Simulation summary

Ca₂Se₄SrY [P2/m, No. 10], point defect V(Y)×, relative to the pure elements, supercell of 32 atoms | HSE (remark: doubtful: it includes the strain energy of another functional's geometry) | ΔEf 0.83 eV
Ca2MgZnBi4 [I-4m2], neutral O interstitial, 32-atom cell, from the pure elements | WC (remark: doubtful: it includes the strain energy of another functional's geometry) | ΔEf -3.21 eV
GeHfO₈Si₂ [Immm, No. 71], point defect V(O)× (next to 2 Si), relative to the pure elements, supercell of 36 atoms | HSE (remark: doubtful) | ΔEf 6.27 eV
Al₂C₃Nb₂Ti₃ [R3̄m, No. 166], point defect Ti(Al)×, relative to the pure elements, supercell of 40 atoms | WC (remark: doubtful: it includes the strain energy of another functional's geometry) | ΔEf 1.18 eV